Simulation summary

Compound & Space group & Case & Theory & Remark & Result \\
\hline
amorphous Al2O3 on amorphous In3GaZn2O8 & - & O atom (bonded to 1 Zn at 1.98 Å and 3 In at 2.11 to 2.34 Å; 4.7 Å from the defect's centre; 2.4 Å into the amorphous In3GaZn2O8 from the interface) at an O vacancy (charge 0; 5.2 Å into the amorphous In3GaZn2O8 from the interface) in a stack & PBEsol ΔSCF on HSE06 geometries & atoms' shifts narrowly missed their lab check; one small model of the interface & O 1s core-level shift relative to the same atom in the defect-free structure 0.33 eV; O 1s chemical shift due to initial-state effects, relative to the same atom in the defect-free system 0.32 eV; final-state (screening) contribution to the O 1s binding energy shift relative to the same atom in the defect-free structure 0.01 eV \\
In-Ga-Zn oxide (amorphous, 4:1:1 metal atomic ratio) & - & Ga atom (bonded to 4 O; to 5 O without the defect; 3.94 Å from the defect) at an O vacancy (charge +2; the missing O was bonded to 3 In and 1 Ga; nearest metals Ga at 2.3 Å, In at 2.6 Å, In at 2.6 Å, In at 2.6 Å and Zn at 2.7 Å) & HSE06 on r²SCAN geometries & such values missed their lab check; a learned potential made the glass & ⁷¹Ga quadrupole coupling C_Q (eQV_zz/h) 25.5 MHz \\
reaction Ru(PhEt)(chd)* → Ru(cyclo[C(CHCH3)CHCHCHCHCH])(chd)* + H* on Ru(0001) precovered with 7.5 CO per nm² & - & 1.59 nm² cell, PhEt: ethylbenzene, chd: 1,3-cyclohexadiene & harmonic transition-state theory on RPBE//rev-vdW-DF2 & the barrier may be too high, as the path starts above the reactants' lowest state; may be too fast, as any rise to the separated fragments isn't counted; the reactant is unbound in this method, so this means little & log10 of the forward rate constant in s⁻¹ at 200 °C 4.8; log10 of the forward rate constant in s⁻¹ at 300 °C 6.3; log10 of the forward rate constant in s⁻¹ at 400 °C 7.4 \\
clean rutile TiO$_2$ (110) surface & - & ordered monolayer of the carboxylic acid C11H5F17O2 (R-COOH → RCOO* + H*, R = 1H,1H,2H,2H-perfluorodecyl, H* on a surface anion), coverage 2.61 molecules nm⁻², 1 per surface cell & rev-vdW-DF2 & sensitive to the slab's thickness & number of gauche dihedrals in the tail chains 0 per cell; avg. no. of bonds to substrate 2 per molecule; average adsorbate–substrate bond length d(O–Ti) 2.08 Å \\
Ir(111), with a quarter layer of O in fcc hollows (2×2) & - & Sn atom (in ClSn; bonded to Cl, and to 3 Ir of the surface) of reacted SnCl4 (split into ClSn (on Ir) and 3 × Cl (on Ir)), coverage 0.98 per nm² & PBEsol ΔSCF on r²SCAN+rVV10 geometries & not checked against measurements; other products may be lower & work-function-corrected Sn 3d5/2 binding energy shift vs. Sn with 4 bonded Cl neighbours in SnCl$_4$ vapour (Φ of the adsorbate-free surface added) -3.48 eV \\
tantalum arsenide TaAs & I4$_1$md, tetragonal & free-standing (001) nanofilm (thickness 0.59 nm), non-symmetric slab, 4 layers of atoms, tantalum-terminated upper face decorated with ordered nitrogen adatoms (8.4 nm⁻²), at 300 K, current parallel to the less resistive <100> axis in the film plane & PBEsol on rescaled r²SCAN geometries & not checked against measurements & ballistic-limit G/W 6.47 G₀/nm; area-normalized ballistic conductance 0.860 ×10¹⁵ S/m²; ratio of ballistic conductance per cross-sectional area to that of the bulk 21.2; (σ/τ)/(σ/τ)_bulk at equal constant τ 15.2; ballistic conductance normalised by that of the bare film for the same transport direction 1.86 \\
GaSb (F-43m) with Cd on 6.25% of the Ga sites (1.1×10²¹ cm⁻³) & - & periodic array of neutral dopants, at the undoped r2SCAN+rVV10 lattice, no spin-orbit coupling & TASK on r²SCAN geometries & the same calculation in HSE06 missed its lab check & optical band gap widening 0.674 eV; hole optical mass 0.342 m_e; plasma energy E$_p$ without background dielectric screening 2.10 eV \\
bare amorphous InGaZnO$_4$ & - & band of the Al-O stretch of O bonded to Al and Ga (mixed with the Ga-O stretch of O bonded to Al and Ga; one mode per cell) at the reacting site after the step AlMe2* → AlMe* + Me* (earlier: AlMe3 monomer dissociates at its bond to Me), cell area 1.2 nm² & rev-vdW-DF2 & such values missed their lab check in r2SCAN+rVV10; one small patch, and a learned potential made the glass; the product may have lower forms & harmonic frequency 913 cm-1 \\
α-Al$_2$O$_3$ & R$\bar{3}$c, rhombohedral & Os atom occupying an Al lattice site, charge -2, spin 1/2, about C1 symmetry, nucleus: O with 4 Al at 1.84 to 2.01 Å, 3.2 Å from the atom with the most spin & r²SCAN on HSE06 geometries & this charge is never the stable one; in a test radical the isotropic part was over 25% off the all-electron value & Fermi contact hyperfine coupling a$_{iso}$ of ¹⁷O -9.35 MHz; ¹⁷O dipolar hyperfine coupling T (A∥ = a$_{iso}$ + 2T) -0.87 MHz \\
SiO$_2$ (amorphous, 4.1 surface OH per nm²) & - & C atom (in C6H18N3Ta; bonded to 3 H and N; one of 6 alike) of the adsorbed product of the step O-H* + O-Ta(NMe2)4* → (O)2Ta(NMe2)3* + HNMe2 (earlier: Ta(NMe2)5 binds at O-H and loses NMe2 as HNMe2), θ = 0.69 nm⁻² & PBEsol ΔSCF on r²SCAN+rVV10 geometries & not checked against measurements; one small patch, and a learned potential made the glass; the surface is metastable, as it has a lower form; the product may have lower forms & carbon 1s core-level binding-energy shift relative to C bonded to 3 H and N in gaseous Ta[N(CH3)2]5 0.20 eV \\
Zr & P63/mmc & dissolved Zn & r²SCAN & this method missed its lab check; this route is in doubt & activation energy for interstitial diffusion at equilibrium, referenced to the most stable site 2.07 eV \\
bilayer of H-WSTe (S-W-Te from the bottom) on H-WSTe (Te-W-S from the bottom) sliding from AbA BcB to AbA CaC stacking & - & stacking sequence read from the bottom up, capital letters denote anions & optB86b-vdW & the same calculation in r2SCAN+rVV10 missed its lab check; sensitive to the choice of valence shells & width of a shear domain wall in the Frenkel–Kontorova model 3.99 nm \\
Pb adatom on a free-standing 1T-HfSe$_2$ monolayer containing a single top-layer Se vacancy & - & - & HSE06+rVV10 on r²SCAN+rVV10 geometries & the same calculation in r2SCAN+rVV10 missed its lab check & depth of the deepest binding site below the free-atom energy (positive if bound) 3.07 eV; relative energy of the deepest site (zero: adatom on pristine sheet) -1.17 eV \\
a-GaZnO (Ga:Zn = 5:1) & - & O atom (bonded to 2 Ga and 1 Zn; 2.54 Å from the defect) at interstitial H (charge -1; as a hydroxyl; nearest metals Ga at 2.5 Å, Zn at 2.5 Å, Ga at 2.6 Å, Ga at 2.7 Å and Ga at 2.9 Å) & r²SCAN & such values missed their lab check; a learned potential made the glass; metals trap two of the electrons & nuclear quadrupole coupling constant C_Q of ¹⁷O 5.09 MHz; electric field gradient asymmetry parameter 0.43 \\
hafnium nitride HfN & Fm$\bar{3}$m, cubic & La atom occupying a Hf lattice site & r²SCAN & - & Bader charge on La 1.34 e; μ(La) 0 μ_B; relaxation volume 11.2 Å^3; shortest La-N interatomic distance 2.44 Å \\
reaction SiN(CH3)2* → N(CH3)2* + Si* on Ru/Si-terminated CsCl-type RuSi(110) precovered with 6.2 C per nm² & - & surface cell area 0.97 nm² & RPBE//rev-vdW-DF2 & the surface itself rearranges; the saddle has no imaginary mode on a rigid slab; the layer rearranges into a higher form than its reference, and a lower one may exist; may include a further rebuilding of the surface; the barrier may be too low, as DFT didn't follow the whole path; the saddle is mainly another motion than the bond's breaking & E$_{TS}$ − E(separately adsorbed products) 1.17 eV \\
monoclinic HfO2 & P21/c & Rh on Hf's site, charge -2, spin 1/2, about C1 symmetry & DD-PBE0 on HSE06 geometries & - & integrated spin density summed over all Hf sites 0.01 electrons; integrated spin density summed over all O sites 0.18 electrons; integrated spin density summed over all Rh sites 0.81 electrons \\
In-Ga-Zn oxide (amorphous, 1:1:2 metal atomic ratio) & - & O atom (of a hydroxyl; neighbours Zn at 1.99 Å (which has 4 O), Zn at 2.14 Å (5 O), In at 2.26 Å (5 O); H at 0.989 Å; 0.99 Å from the defect) at interstitial H (charge -1; as a hydroxyl; nearest metals Zn at 2.5 Å, Zn at 2.6 Å, Zn at 2.6 Å, Zn at 2.6 Å and In at 2.7 Å) & HSE06 ΔSCF on r²SCAN geometries & a learned potential made the glass; it may ionize in a larger cell; metals trap two of the electrons, and in HSE06 such forms are almost never as stable as charge +1; includes a lasting rearrangement of the glass; without the cell's charged background, about 0.2 eV higher per unit of positive charge & O 1s BE shift vs. mean O BE of the defect-free film 0.53 eV \\
Si on Ga's site with added H near the interface of Si3N4 on the polar faces of GaN & - & in the GaN, 3.3 Å away from interface 1 with Si$_3$N$_4$, gallium face (0001) & HISS & one site in one model; the passivant doesn't stay bonded at the defect; its depth differs with its charge; not checked against measurements & binding energy of H relative to a free H atom (positive if bound), charge state +1 before and after binding 0.90 eV \\
amorphous In2O3 & - & O atom (bonded to 4 In; 3.45 Å from the defect) at interstitial H (charge +1; as a hydroxyl; nearest metals In at 2.6 Å, In at 2.6 Å, In at 2.6 Å, In at 2.7 Å and In at 2.8 Å) & r²SCAN & not checked against measurements; a learned potential made the glass; without the cell's charged background, about 0.2 eV higher per unit of positive charge; with the core hole its sign may differ & initial-state ΔBE(O 1s) vs. the O mean in the defect-free film -0.13 eV; ΔE$_B$(O 1s, initial state) with respect to the same site in the defect-free cell -0.05 eV \\
reaction AlH3(N(CH3)3)* → AlH3* + N(CH3)3* on Al/Sc-terminated Al3Sc(111) precovered with 2.5 acac per nm² & - & 2.03 nm² cell, acac: acetylacetonate & harmonic transition-state theory on rev-vdW-DF2 & this method missed its lab check on clean surfaces' barriers; the barrier may be too high, as the path starts above the reactants' lowest state; may be too fast, as any rise to the separated fragments isn't counted & log₁₀ of the reaction probability per gas-surface collision at 300 °C, without blocking by the layer -8.5 \\
In-Ga-Zn oxide (amorphous, 5:1:6 metal atomic ratio) & - & In atom (bonded to 5 O at 2.10 to 2.29 Å), defect-free quenched configuration #6 & LAK on r²SCAN geometries & such values missed their lab check, which had only other elements; a learned potential made the glass & ¹¹⁵In quadrupolar coupling constant C_Q -223 MHz \\
gaseous PhCN & - & name: benzonitrile & G0W0@ωB97X-D3(BJ)//ωB97X-D3(BJ) & - & negative of the energy of occupied level 1 relative to vacuum, counted from the highest, degenerate levels grouped 9.9 eV; negative of the energy of occupied level 2 relative to vacuum, counted from the highest, degenerate levels grouped 10.0 eV; negative of the energy of occupied level 3 relative to vacuum, counted from the highest, degenerate levels grouped 12.3 eV; negative of the energy of occupied level 4 relative to vacuum, counted from the highest, degenerate levels grouped 12.6 eV; negative of the energy of occupied level 5 relative to vacuum, counted from the highest, degenerate levels grouped 13.0 eV; negative of the energy of occupied level 6 relative to vacuum, counted from the highest, degenerate levels grouped 13.3 eV \\
H_i close to the Si(001)–HfSiO$_4$ boundary & - & 4.1 Å into the amorphous HfSiO4 from interface 2, the lower (001) face of Si against HfSiO4, bonded to 1 O at charge +1, bonded to 1 Hf + 1 Si at charge -1, Fermi level at the VBM of Si, against H2 molecules & HISS & one site in one model; not checked against measurements & E$_f$ (q = -1) 1.83 eV \\
gas-phase dissociation RhCp(CO)(thf)⁺ → RhCp(thf)⁺ + CO & - & thf: tetrahydrofuran & ωB97M-V//ωB97X-D3(BJ) & not checked against measurements & dissociation energy at 0 K 1.54 eV \\
InAs & F-43m & in shear on (001) along [100], other stresses relaxed & RPBE & not checked against measurements & critical engineering shear strain at the stress peak 29.8 % \\
HfB2 & P6/mmm & Os migration by the interstitial mechanism & r²SCAN & not checked against measurements & E$_m$ in the (001) plane 3.62 eV; upper bound on the barrier to 3D long-range migration, E$_m$ 4.26 eV; E$_{int}$ − E$_{min}$, with E$_{int}$ for the true interstitial and E$_{min}$ for the lowest-energy form, on a host site 3.04 eV; interstitial migration energy E$_m$ along a path that never takes a substitutional site 0.58 eV \\
clean Cu(100) surface & - & band of the rock of CH3 bonded to N (the highest in wavenumber of 4 such; one mode per cell) at the reacting site after the step SiMe3(NMe2) → SiMe3* + NMe2*, cell area 1.0 nm² & GGA-PBEsol & not checked against measurements; the product may have lower forms & surface-normal component of the infrared intensity per cell 1.5 km/mol \\
NiCl$_2$(10$\bar{1}$4) slab with one more NiCl$_2$ unit & - & reaction Ni* + 2 Cl* + NMe3(g) → NiCl2(NMe3)(g) at the added Ni atom (originally bonded to 4 Cl), 1.44 nm² surface cell & r²SCAN+rVV10 & not checked against measurements & ΔE$_{rxn}$ per atom removed (overall reaction) -0.01 eV \\
ZnTe & F-43m & Cl on Te's site next to interstitial H, charge 0, C2v symmetry, local vibrational mode: the highest of 4, an asymmetric Zn-H-Zn stretch & PBEsol at r²SCAN's lattice & rough, as the stretch pulls hard on its neighbours & harmonic wavenumber for a supercell of 64 lattice sites with single-k-point sampling 1417 cm-1 \\
P on Si's site with added H near the interface of SiO2 on the polar faces of 4H-SiC & - & 0.8 Å into the 4H-SiC from interface 1, the Si face, (0001), of 4H-SiC against SiO2 & HISS & one site in one model; shallow levels aren't counted; its depth differs with its charge & favored charge state with the Fermi energy at the 4H-SiC VBM 2 e; thermodynamically stable charge state with the Fermi level at the 4H-SiC CBM 0.00 e \\
As in place of Si at the CoSi(001) (B20) / TiN(111) (N-terminated) coincidence interface & - & interfacial solute density of one atom per 1.15 nm², 6:15 surface cells in coincidence at 0°, TiN side strained by 1.5% and -2.4% & GGA-PBEsol & the same calculation in r2SCAN missed its lab check; an idealized interface, with no sites tried inside the TiN; the interface was relaxed in a higher electronic state & ΔW$_{sep}$ per solute atom (Rice-Wang), solute on the CoSi fracture surface, negative for embrittlement -0.93 eV \\